Nb2CoIrNi8 (P-4m2), +0.8% uniaxial strain along [100] by GGA-PBEsol => mean density of states in a window of roughly ±0.4 eV centred on EF 1.095 states/eV per atom, spin polarization around the Fermi energy -27.46 %, largest single-site spin moment (m_max) 1.452 μB, strain energy 0.681 meV atom⁻¹, stress along the uniaxial loading direction (positive for tension) 2.516 GPa
HfN3Ti2 (C2/m, No. 12) by SCAN => mean density of states in a window of roughly ±0.4 eV centred on EF 0.383 states/eV per atom